Calculated properties

RbCeZnSe₃ in Cmcm by r²SCAN+rVV10 shifted to the HSE06 gap -> refractive index at long wavelengths 2.10, electronic permittivity 4.43, refractive index at 589 nm 2.17, birefringence at long wavelengths 0.102, birefringence at 589 nm 0.119, Abbe number 24
Cs₂BaPu₂O₇ in I4/mmm by r²SCAN shifted to the HSE06 gap -> refractive index at long wavelengths 2.04, electronic permittivity 4.18, refractive index at 589 nm 2.12, birefringence at long wavelengths 0.083, birefringence at 589 nm 0.090, Abbe number 16
SrCaSn₂O₆ in Pmn2₁ by r²SCAN shifted to the HSE06 gap -> refractive index at long wavelengths 1.92, electronic permittivity 3.70, refractive index at 589 nm 1.96, birefringence at long wavelengths 0.010, birefringence at 589 nm 0.010, Abbe number 34
Li₄CrAsO₆ in C2 by r²SCAN+U shifted to the HSE06 gap -> refractive index at long wavelengths 1.87, electronic permittivity 3.50, refractive index at 589 nm 1.90, birefringence at long wavelengths 0.080, birefringence at 589 nm 0.088, Abbe number 44
Fr₂SrTa₂O₇ in I4/mmm by r²SCAN shifted to the HSE06 gap -> refractive index at long wavelengths 1.99, electronic permittivity 3.96, refractive index at 589 nm 2.03, birefringence at long wavelengths 0.041, birefringence at 589 nm 0.041, Abbe number 33
Ra₃In₂O₅Br₂ in I4/mmm by r²SCAN shifted to the HSE06 gap -> refractive index at long wavelengths 1.99, electronic permittivity 3.95, refractive index at 589 nm 2.05, birefringence at long wavelengths 0.028, birefringence at 589 nm 0.034, onset of direct absorption at 1 per μm 3.03 eV
Ca₃Bi₂ in P3̄m1 by r²SCAN+rVV10 shifted to the HSE06 gap -> refractive index at long wavelengths 3.13, electronic permittivity 9.82, refractive index at 589 nm 4.59, birefringence at long wavelengths 0.134, birefringence at 589 nm 0.157, onset of direct absorption at 1 per μm 1.47 eV
C₂₆H₂₄Br₂CoN₄O₈ in P1̄ by r²SCAN+rVV10 shifted to the HSE06 gap -> refractive index at long wavelengths 1.72, electronic permittivity 2.97, refractive index at 589 nm 1.76, birefringence at long wavelengths 0.235, birefringence at 589 nm 0.258, Abbe number 26